Computed values

Task: estimate the G0W0@ωB97X-D3(BJ)//ωB97X-D3(BJ) result for gaseous Al(CF3)3 (name: tris(trifluoromethyl)aluminium) (remark: not checked against measurements).
Answer: binding energy of occupied level 8, counted from the highest, with levels of like energy grouped 20.5 eV, binding energy of occupied level 9, counted from the highest, with levels of like energy grouped 23.8 eV, binding energy of occupied level 10, counted from the highest, with levels of like energy grouped 38.4 eV and binding energy of occupied level 11, counted from the highest, with levels of like energy grouped 40.8 eV

Q: What does r2SCAN ΔSCF give for a vacancy on the O sublattice paired with a La-on-Hf substitution in ordered Hf0.5Zr0.5O2 (space group Pc) (polar orthorhombic phase, Hf and Zr in alternate (001) planes, charge -1, on the O site with 2 Hf at 2.04 to 2.13 Å and 1 Zr at 2.17 Å, atom: O with 2 Zr at 2.10 to 2.24 Å, 1 Hf at 2.15 Å and 1 La at 2.47 Å, 2.5 Å from the defect) (remark: such values missed their lab check)?
A: The oxygen 1s core-electron binding energy minus its value at the same site in the defect-free lattice is -0.53 eV, the ΔE_B(O 1s) relative to the perfect-crystal O site average is -0.30 eV, the initial-state component of the oxygen 1s XPS chemical shift, referenced to the same crystallographic site in the defect-free host is -0.46 eV and the screening contribution to the O 1s binding-energy shift with respect to the corresponding site in the pristine crystal is -0.07 eV.

Task: estimate the r2SCAN-D4//ωB97X-D3(BJ) result for the pre-reactive complex for the oxidative addition reaction Ru(CO)4 + H2S → RuH(SH)(CO)4 in the gas phase (singlet) (remark: not checked against measurements).
Answer: enthalpy relative to the separated reactants at 298 K -70.6 kJ mol⁻¹

Q: What does HISS give for an O vacancy with added 2 H near the interface of amorphous Al2O3 on SnO(001) (1.1 Å into the amorphous Al2O3 from interface 1) (remark: one site in one model; one charge is only metastable; the same calculation in HSE06 missed its lab check)?
A: The +2/0 trap level above the SnO valence band edge is -0.12 eV.